- BaTi2Te4 [No. 12]: DFT-r2SCAN energy of formation -1.1 eV/atom
- GaTiN [P4/mmm], no spin: DFT-r2SCAN energy of formation -1.1 eV/atom
- CoCrF7 [P1]: r²SCAN+U+rVV10 energy of formation -2.3 eV/atom
- Y2TaPdS6 [Pnma]: r²SCAN+rVV10 energy of formation -1.6 eV/atom
- Ni3Sn-type ZrNi3: BEEF-vdW energy of formation -0.5 eV/atom
- Sc2Au3P4 [No. 1]: r²SCAN+rVV10 energy of formation -0.7 eV/atom
- Cu5O4 [No. 10]: r²SCAN+U energy of formation -0.7 eV/atom
- Cr6Ru [No. 139]: DFT-r2SCAN energy of formation 0.1 eV/atom
- Na11LiCd6Ge6S24 [No. 1]: r²SCAN+rVV10 energy of formation -0.9 eV/atom
- BaGa2TiO6 [No. 160]: DFT-r2SCAN energy of formation -2.7 eV/atom
- Zn3RuO5 [No. 31]: DFT-r2SCAN energy of formation -1.5 eV/atom
- Mg2CdFeSb8O24 [No. 47]: r²SCAN+U energy of formation -1.8 eV/atom